First-principles data

r2SCAN ΔSCF on r2SCAN+rVV10 geometries predicts that a C atom (bonded to 2 N, and to Cu of the surface) of intact adsorbed 1,3-dimethylimidazol-2-ylidene on bare (111)-oriented copper surface (adsorbed at an areal density of 1.14/nm²) (remark: not checked against measurements) has a core-level C 1s binding-energy shift (relative to C bonded to 2 N in gaseous IMe, after adding the adsorbate-free surface's work function) of 0.55 eV, an initial-state part of the C 1s shift (relative to C bonded to 2 N in gaseous IMe, after adding the adsorbate-free surface's work function) of 3.27 eV and a final-state (screening) part of the C 1s shift (relative to C bonded to 2 N in gaseous IMe, after adding the adsorbate-free surface's work function) of -2.72 eV.
HSE06 ΔSCF on r2SCAN geometries predicts that a native C interstitial in carbon (C) (Fd-3m) (charge -2, atom: C with 3 C at 1.33 to 1.40 Å, bonded to the defect's own C) (remark: such values missed their lab check) has a core-level C 1s binding-energy shift (relative to the perfect crystal) of -7.29 eV.
r2SCAN ΔSCF on r2SCAN+rVV10 geometries predicts that a C atom (bonded to 3 H and N; C-N 1.42 Å; one of 2 alike) of intact adsorbed ZrCp(NMe2)3 on O(2×2)/Ru(0001) surface with hcp-site O at 1/4 ML coverage (adsorbed at an areal density of 0.99/nm²) (remark: not checked against measurements) has a core-level C 1s binding-energy shift (relative to C bonded to 3 H and N in gaseous ZrCp(NMe2)3, after adding the adsorbate-free surface's work function) of -0.63 eV, an initial-state part of the C 1s shift (relative to C bonded to 3 H and N in gaseous ZrCp(NMe2)3, after adding the adsorbate-free surface's work function) of 1.90 eV and a final-state (screening) part of the C 1s shift (relative to C bonded to 3 H and N in gaseous ZrCp(NMe2)3, after adding the adsorbate-free surface's work function) of -2.53 eV.
PBEsol ΔSCF on r2SCAN+rVV10 geometries predicts that a C atom (in C2H5S; bonded to 2 H, C and S) of the adsorbed product of the step OH* + EtSH → SEt* + H2O on amorphous SiO<sub>2</sub> surface at a coverage of 4.1 OH per nm² (adsorbed at an areal density of 0.69/nm²) (remark: not checked against measurements; one small patch, and a learned potential made the glass; the surface is metastable, as it has a lower form; the product may have lower forms) has a core-level C 1s binding-energy shift (relative to C bonded to 2 H, C and S in gaseous EtSH) of -0.43 eV.
RPBE ΔSCF on r2SCAN+rVV10 geometries predicts that a C atom (bonded to 3 H and In, and to Ru of the surface; one of 2 alike) of intact adsorbed InMe3 on pristine RuAl(110) (adsorbed at an areal density of 1.00/nm²) (remark: not checked against measurements; at best metastable, as a reacted form is lower) has a core-level C 1s binding-energy shift (relative to C bonded to 3 H and In in gaseous InMe3, after adding the adsorbate-free surface's work function) of -1.36 eV.
PBEsol ΔSCF on r2SCAN+rVV10 geometries predicts that a C atom (bonded to H and 2 C, and to 2 Co of the surface) of intact adsorbed acetylacetone (enol) on bare Co(0001) (coverage 1.19 per nm²) (remark: not checked against measurements) has a core-level C 1s binding-energy shift (relative to C bonded to H and 2 C in gaseous Hacac, after adding the adsorbate-free surface's work function) of -0.52 eV.
r2SCAN ΔSCF on r2SCAN+rVV10 geometries gives a C atom (in C2H5; bonded to 3 H and C) of reacted AlEt3 (split into C4H10AlCl (with Cl from the slab, with no bond to the surface) and C2H5 (on Si)) on chlorine-passivated Si(100)-2×1 surface with a single Cl on every dimer atom (adsorbed at an areal density of 0.85/nm²) (remark: not checked against measurements; other products may be lower) a core-level C 1s binding-energy shift (relative to C bonded to 3 H and C in gaseous AlEt3) of -0.85 eV, an initial-state part of the C 1s shift (relative to C bonded to 3 H and C in gaseous AlEt3) of 0.83 eV and a final-state (screening) part of the C 1s shift (relative to C bonded to 3 H and C in gaseous AlEt3) of -1.68 eV.
PBEsol ΔSCF on r2SCAN geometries predicts that a C atom (bonded to 5 Ti at 2.06 to 2.10 Å and 1 Al at 2.07 Å; bonded to the added Al; 1.9 Å into the electrode from the electrode's outer plane) at Al on Ti's site (in the electrode's outer plane) in a stack of HfO<sub>2</sub> (amorphous) contacted on both sides by Ti<sub>3</sub>AlC(001) (remark: atoms' shifts narrowly missed their lab check; one small model of the interface; the stack's own moments are left out) has a core-level C 1s binding-energy shift (relative to the same atom without the defect) of 0.07 eV, an initial-state part of the C 1s shift (relative to the same atom without the defect) of 0.10 eV and a final-state (screening) part of the C 1s shift (relative to the same atom without the defect) of -0.03 eV.
r2SCAN ΔSCF on r2SCAN+rVV10 geometries predicts that a C atom (in C5HF6O2; bonded to 3 F and C; C-F 1.32 to 1.38 Å, C-C 1.53 Å) of reacted hexafluoroacetylacetone (enol) (split into C5HF6O2 (on Hf) and H (on O)) on bare monoclinic HfO2(-111) (coverage 0.76 per nm²) (remark: not checked against measurements; other products may be lower; less sure, as electrons probably drifted into a level that the hole pulls down) has a core-level C 1s binding-energy shift (relative to C bonded to 3 F and C in gaseous Hhfac, 1.34, 1.34, 1.34 and 1.52 Å from its heavy neighbours) of -0.96 eV and a final-state (screening) part of the C 1s shift (relative to C bonded to 3 F and C in gaseous Hhfac, 1.34, 1.34, 1.34 and 1.52 Å from its heavy neighbours) of -1.34 eV.
PBEsol ΔSCF on r2SCAN+rVV10 geometries predicts that a C atom (bonded to 3 H and C) of intact adsorbed EtSH on amorphous InGaZnO<sub>4</sub> surface at a coverage of 6.9 OH per nm² (adsorbed at an areal density of 0.86/nm²) (remark: not checked against measurements; one small patch, and a learned potential made the glass; the surface is metastable, as it has a lower form) has a core-level C 1s binding-energy shift (relative to C bonded to 3 H and C in gaseous EtSH) of -0.57 eV.
r2SCAN ΔSCF predicts that a Si-on-C antisite defect next to a native C interstitial in 4H-silicon carbide (4H polytype, charge 0, on the C site with 4 Si at 1.89 Å, atom: C with 4 Si at 1.90 to 1.92 Å, 3.3 Å from the defect) (remark: such values missed their lab check) has a core-level C 1s binding-energy shift (relative to the same site in the perfect crystal) of 0.27 eV, a core-level C 1s binding-energy shift (relative to the mean over C's sites in the perfect crystal) of 0.29 eV, an initial-state part of the C 1s shift (relative to the same site in the perfect crystal) of 0.35 eV and a final-state (screening) part of the C 1s shift (relative to the same site in the perfect crystal) of -0.08 eV.
PBEsol ΔSCF on r2SCAN+rVV10 geometries predicts that a C atom (bonded to H, 2 C and Ru, and to W of the surface) of intact adsorbed RuCp2 on bare (110)-oriented tungsten surface (adsorbed at an areal density of 0.88/nm²) (remark: not checked against measurements; partly dissociated, with a bond stretched by over 18%) has a core-level C 1s binding-energy shift (relative to C bonded to H, 2 C and Ru in gaseous RuCp2, after adding the adsorbate-free surface's work function) of -0.56 eV.